ZnK₂MgH₆ [Fm-3m, no. 225] | PET-MAD-S 1.6 (machine-learned potential) | shear modulus (Hill average) 34.10 GPa | Young's modulus (Hill average) 81.46 GPa | elastic constant C11 69.77 GPa | elastic constant C12 31.78 GPa | elastic constant C44 50.41 GPa | highest zone-centre vibration of the computed cell 1354 cm⁻¹
Sn<sub>2</sub>Pd [Fm-3m, no. 225], uniaxial strain ∥ [001]: -3% | DFT (r2SCAN) | density 8.445 g/cm³ | mean distance to the nearest neighbour 2.801 Å | shortest distance from Sn to its first shell of neighbours 2.801 Å | longest distance from Sn to its first shell of neighbours 2.801 Å | mean transverse strain 1.266 %
MnLiCsTe<sub>2</sub> [I-4m2, no. 119], (001) plane strained biaxially by +0.8% | hybrid DFT (HSE06) (remark: not the ground state) | strain normal to the (001) plane -0.614 %
ZnAlSbTe [R3m] | PET-OMat-S (machine-learned potential) | bulk modulus 46 GPa
LiNbO3-type ZnTiO3 [R3c], -1.5% uniaxial strain along [0001] | TPSSh | computed band gap 3.95 eV; vs experiment: unstrained ZnTiO3 (R-3): band gap 3.1 eV
Fe<sub>2</sub>O<sub>3</sub> [R-3c, no. 167] | DFT (LDA) | net moment 0.40 μB/atom; vs experiment: saturation moment per atom 0.002 μB (α (hematite), in a saturating field, along perpendicular to [111], weak ferromagnetic moment of canted antiferromagnet)
VNa<sub>3</sub>S<sub>2</sub>Se<sub>2</sub> [Cmm2, no. 35] | DFT-PBEsol | mean electronic relative permittivity 2.532 | long-wavelength refractive index (mean over directions) 1.591
Bi<sub>2</sub>HgF<sub>8</sub> [C2/m, no. 12] | DFT (r2SCAN) | volume 15.5 Å³/atom
KCuF2 [R-3m] | DFT-PBEsol | volume 20.2 Å³/atom
Li<sub>3</sub>H<sub>2</sub>F [Immm, no. 71] | PBE0-1/3+SOC | computed smallest direct gap 7.597 eV | shear modulus (Hill average) 46.28 GPa | Young's modulus (Hill average) 104.9 GPa | Poisson's ratio (Hill average) 0.133 | longitudinal speed of sound in a polycrystal 8.692 km/s | transverse speed of sound in a polycrystal 5.654 km/s
LaGa2Cu3O6 [C2/m] | DFT-PBEsol (remark: doubtful: it relaxed to a cell whose proportions differ from the given one's by over 8%) | bulk modulus 137 GPa
Tl3VO4 [Imm2], +0.75% uniaxial strain along [100] | DFT (r2SCAN) (remark: without LO-TO splitting) | top optical phonon 832 cm-1